Calculated properties

Formula; Space group; System; Functional; Result
Ca3Hf2O7; Cmc21; temperature: 300, grain: 20, mass of: Hf, mass: 118.7; Boltzmann equation in r2SCAN, with Hf's mass set to 118.7; "average lattice thermal conductivity at 300 K (BTE, r2SCAN) with the atomic mass of one element changed 3.98 W m⁻¹ K⁻¹; phonon thermal conductivity κ_ph in the highest-κ direction at 300 K, from the Boltzmann equation with r2SCAN and a modified mass for one element 4.29 W m⁻¹ K⁻¹; lattice thermal conductivity along the least conductive direction at 300 K (BTE, r2SCAN, one element's atomic mass modified) 3.51 W m⁻¹ K⁻¹; lattice thermal conductivity anisotropy κ_max/κ_min at 300 K with one element's mass changed (BTE, r2SCAN) 1.22; r2SCAN BTE isotope-pure κ_ph at T = 300 K, averaged over directions, with one element assigned a different mass 3.99 W m⁻¹ K⁻¹; mean relative phonon linewidth at 300 K (BTE, r2SCAN, one element's mass changed) 2.20 %"
Zr3TiO8; I-42m; -; r2SCANh; net magnetic moment μ 0.0 μB per atom